* Sr2GeTe2S2 in P21/m, (10-1) surface: r²SCAN+rVV10 ionization potential (IP) 4.3 eV
* Na2Cu2HfS4 in C2/m, (20-1) surface: r2SCAN meta-GGA ionization potential (IP) 3.9 eV
* HgZn4S5 in R3m, (11-20) surface: r²SCAN+rVV10 ionization potential (IP) 6.0 eV
* TbTiO3F (010) in P2_1/c: r2SCAN meta-GGA (remark: 4f levels left out) ionization potential (IP) 7.5 eV
* BeB2C2 (010) in Pmmn: r2SCAN meta-GGA ionization potential (IP) 3.7 eV
* SiTeS (001) in P-1: r2SCAN meta-GGA ionization potential (IP) 5.9 eV
* Ba2Cu2ThSe5 (10-1) in C2/m: r²SCAN+rVV10 ionization potential (IP) 5.0 eV
* CaNi2F6 (10-11) in P-31m: r²SCAN+U ionization potential (IP) 7.6 eV
* ZrSnO3 (0001) in R-3: r2SCAN meta-GGA ionization potential (IP) 5.4 eV
* Ge2Se3 (100) in P2_1/c: r²SCAN+rVV10 ionization potential (IP) 5.8 eV
* ordered MgGeSb0.5P1.5 (001) in C2: r2SCAN meta-GGA ionization potential (IP) 4.6 eV
* Y2Hf2O7 pyrochlore (110): r²SCAN+rVV10 ionization potential (IP) 5.8 eV